DFT results

Compound; System; Method; Remark; Result
gaseous GaCl2(NEt2); name: dichloro(diethylamido)gallium; ωB97X-D3(BJ); -; energy of zero-point vibrations 3.886 eV
gaseous TaCl3(OtBu)⁻; singlet, anion of: (tert-butoxo)trichlorotantalum; ωB97X-D3(BJ); -; energy of zero-point vibrations 3.516 eV
gaseous TiCp2Cl⁻; triplet, anion of: chlorobis(cyclopentadienyl)titanium; ωB97X-D3(BJ); -; energy of zero-point vibrations 4.603 eV
gaseous EtSH⁻; doublet, in loosely held pieces, anion of: ethanethiol; ωB97X-D3(BJ); the ion is at best metastable; energy of zero-point vibrations 1.809 eV
gaseous LiH⁺; doublet, in loosely held pieces, cation of: lithium hydride; ωB97X-D3(BJ); -; "energy of zero-point vibrations 0.029 eV; harmonic frequency ωe 469 cm^-1"
gaseous Ir(C5Me5)(CO)⁻; doublet, anion of: carbonyl(pentamethylcyclopentadienyl)iridium; ωB97X-D3(BJ); -; energy of zero-point vibrations 6.248 eV
gaseous S(OH)(OiPr)⁻; doublet, rearranged, anion of: hydroxo(isopropoxo)sulfur; ωB97X-D3(BJ); -; energy of zero-point vibrations 3.045 eV
gaseous InMe(NHMe)⁻; singlet, anion of: methyl(methylamido)indium; ωB97X-D3(BJ); -; energy of zero-point vibrations 2.327 eV